Calculated properties

crystal, space group, case, method, result
TiTa3, "P4/mmm, tetragonal", -, r2SCAN, field gradient Vzz (Ti) 0.62 ×10²¹ V/m²; field gradient's asymmetry (Ti) 0.00; quadrupole coupling size (Ti) 3.68 MHz; highest NQR line (Ti) 0.788 MHz
Si2Te3S, "Cm, monoclinic", -, r2SCAN+SOC, valence spin splitting 32 meV; conduction spin splitting 3 meV; conduction spin splitting coefficient α 0.12 eV Å
Ba6NiPdAu2, "R3, rhombohedral", -, r2SCAN, shear modulus 9.1 GPa; Young's modulus 23.8 GPa; Poisson ratio 0.31; density 5.56 g/cm³; hydrostatic bulk modulus 21.4 GPa; universal anisotropy index 0.12
BaMnBr6, "C2/c, monoclinic", -, r2SCAN+U+rVV10, site moments (Mn) 3.58 μB
SrSnBr4, P2/m, -, r2SCAN+rVV10, calculated least direct gap with spin-orbit coupling 3.04 eV
C21H13BF2N2S, "P-1, triclinic", -, r2SCAN+rVV10, hole mass (at 3° from c) 4.1 m_e; hole mass (at 21° from [1−10]) 49 m_e
CaCo3Si4O12, "P1, triclinic", -, r2SCAN+U, mean Bader charge (Ca) 1.62 e; mean Bader charge (Co) 1.44 e; mean Bader charge (Si) 3.32 e; mean Bader charge (O) -1.60 e
Ba6Ge5N2, "Pmmn, orthorhombic", -, r2SCAN, volume 29.5 Å³ per atom
ReBr3, R-3m, -, r2SCAN+rVV10, hole mass (in the ab plane) 9.4 m_e; hole mass (along c) 46 m_e
Y2TiIr2, "C2/c, monoclinic", 193Ir nuclear gamma resonance (NGR) spectrum, r2SCAN, isomer shift against Ir metal (Ir) 2.25 mm/s
ScMnPt2, "P4/mmm, tetragonal", -, r2SCAN, calculated band gap with spin-orbit coupling 0.00 eV
CoSb2S2O4F12, "P-1, triclinic", -, r2SCAN+U+rVV10, mean electron mass 7.50 electron masses
LaCeAg2O2Te2, "P4mm, tetragonal", -, r2SCAN, nearest neighbours (Ce–O) 2.39 Å; nearest neighbours (La–O) 2.41 Å; nearest neighbours (Ag–Te) 2.89 Å
MoBr4, Cmc21, -, r2SCAN+U+rVV10, volume 29.1 Å³ per atom
K2Li3FeO4, "P2_1/c, monoclinic", -, r2SCAN+U, bulk over shear modulus 1.69; longitudinal sound speed 6.19 km/s; transverse sound speed 3.56 km/s; mean sound speed 3.96 km/s; Debye temperature 509 K; minimum lattice thermal conductivity 1.4 W/(m K)
PdGaTeO6, C2/c, -, r2SCAN, other spins edge below the valence band top 0.38 eV; other spins edge above the conduction band bottom 0.21 eV